DFT results

Co6BSi2 (P-62m) by SevenNet-0 (machine-learned potential) (remark: doubtful: it relaxed to a cell whose proportions differ from the given one's by over 8%) → cell volume per atom 10.2 A^3/atom
CaMg₃CuSe₅ (Imm2, No. 44) by LDA → D(E) averaged from about 0.4 eV below to about 0.4 eV above E_F 0.373 states/eV per atom
MgZrZn₂ (P4/mmm, No. 123) by MACE-MPA-0 (machine-learned potential) → formation energy -0.21 eV/atom
La₈SiBi₅ (I4̄, No. 82), neutral Si_Bi (site 2 of 2), 28-atom cell by r²SCAN → average displacement of first-nearest-neighbor atoms away from the defect site -0.151 Å, maximum displacement of a host atom from its unrelaxed position 0.329 Å
MgScCu₂Ga₂ (P3̄m1, No. 164), (112̄0) surface, 6.4 Å film by r²SCAN+D3(BJ) → work function Φ 4.39 eV
Ti2VAu (P42/mmc), neutral Ti vacancy, 32-atom cell, from the pure elements by PET-OMat-S (machine-learned potential) → defect formation enthalpy ΔH_f 2.32 eV
4Hb-tantalum(IV) selenide, Ru_Ta (site 2 of 2), 1 in 12 by r²SCAN+D3(BJ) → D(E) averaged from about 0.4 eV below to about 0.4 eV above E_F 0.382 states/eV per atom
Mg₂LaPd₂ (I4/mmm, No. 139), (100) surface, 4.1 Å film by optB88-vdW (remark: doubtful: it includes the strain energy of another functional's geometry) → E_surf 1.07 J/m2